orthorhombic AlGaNAs (Pmm2) was studied in WC, where its N(E) within ~0.2 eV of EF equals 0.166 states/eV per atom and its mean Fermi speed equals 4.782 10⁵ m/s.

Within PBE, monoclinic indium germanate is found to have a hole effective mass mh* harmonically averaged over directions of 1.283 m_0.

orthorhombic HfZrTi2Se8 (Pmm2) was studied in r2SCAN (remark: doubtful), where its N(E) within ~0.4 eV of EF equals 0.463 states/eV per atom and its spin polarization ratio near the Fermi energy equals 55.74 %.

Within PBE, Pb2ZrSnO6 (P4/mmm) (on the lattice of Pb2TiSnO6) is found to have an average nearest-neighbor distance of 2.181 Å and an average of the 6 shortest interatomic distances from the Zr site of 2.033 Å.

Ga2AsCl (Pmn21) was studied in rev-vdW-DF2, where its heat of formation equals -0.5 eV atom⁻¹.

rhombohedral GeSi7 (R3) was studied in PBE (remark: doubtful), where its N(E) within ~0.2 eV of EF equals 0.106 states/eV per atom.

Within PBEsol, orthorhombic SrCaAsI (Pmm2) is found to have a CBM effective mass of 0.27 m_0.

Within LDA, hexagonal mercury (Hg) (P6/mmm) is found to have a mean Fermi speed of 10.15 10⁵ m/s.